Cd₇BeSeTe₇ [R3m, No. 160]; SevenNet-0 (machine-learned potential); shear modulus (Hill average) 9.45 GPa; Young's modulus (Hill average) 26.04 GPa; elastic constant C11 45.70 GPa; elastic constant C12 27.49 GPa; elastic constant C13 27.95 GPa; elastic constant C33 63.61 GPa
2H-SiC [P6₃mc, No. 186]; PBEsol; shear modulus (Hill average) 182.8 GPa; Young's modulus (Hill average) 430.6 GPa; elastic constant C11 501.0 GPa; elastic constant C12 111.8 GPa; elastic constant C13 58.97 GPa [observed: SiC (phase not stated): shear modulus 165 GPa, Young's modulus 480 GPa (whisker)]
Ba₂Pd₆GeAs [R3̄m, No. 166]; PET-OMat-S (machine-learned potential); shear modulus (Hill average) 21.86 GPa; Young's modulus (Hill average) 60.13 GPa; elastic constant C11 122.7 GPa; elastic constant C12 67.17 GPa; elastic constant C13 62.01 GPa; elastic constant C33 102.2 GPa
NbSe [P6₃/mmc, No. 194]; PET-OMAD-S (machine-learned potential); shear modulus (Hill average) 87.23 GPa; Young's modulus (Hill average) 221.2 GPa; elastic constant C11 215.0 GPa; elastic constant C12 98.50 GPa; elastic constant C13 140.2 GPa; elastic constant C33 276.9 GPa